Li3Cu4F12 [Im-3] by DFT (r2SCAN) → mean Bader charge (Li) 0.93 e, mean Bader charge (Cu) 1.53 e, mean Bader charge (F) -0.74 e
Zr₂S [Pnnm, orthorhombic] by DFT (r2SCAN) → mean Bader charge (Zr) 0.82 e, mean Bader charge (S) -1.64 e
Ba₂Cu₂SeSF₂ [P4mm, tetragonal] by DFT (r2SCAN) → mean Bader charge (Ba) 1.57 e, mean Bader charge (Cu) 0.39 e, mean Bader charge (Se) -1.08 e, mean Bader charge (S) -1.15 e, mean Bader charge (F) -0.85 e
Ru₃Al₂B₂ [Cmmm, orthorhombic] by DFT (r2SCAN) → mean Bader charge (Ru) -1.23 e, mean Bader charge (Al) 2.13 e, mean Bader charge (B) -0.28 e
RbCmO₂ [R3̄m, rhombohedral] by DFT (r2SCAN) → mean Bader charge (Rb) 0.80 e, mean Bader charge (Cm) 2.01 e, mean Bader charge (O) -1.41 e
Hf3ZrS8 [R-3m] by r2SCAN+rVV10 → mean Bader charge (Hf) 2.24 e, mean Bader charge (Zr) 2.20 e, mean Bader charge (S) -1.12 e
Pr₃RuCl₃ [Pnma, orthorhombic] by r2SCAN+rVV10 → mean Bader charge (Pr) 1.43 e, mean Bader charge (Ru) -1.80 e, mean Bader charge (Cl) -0.83 e
La₃RhGa₃ [C2/m, monoclinic] by DFT (r2SCAN) → mean Bader charge (La) 1.29 e, mean Bader charge (Rh) -1.32 e, mean Bader charge (Ga) -0.85 e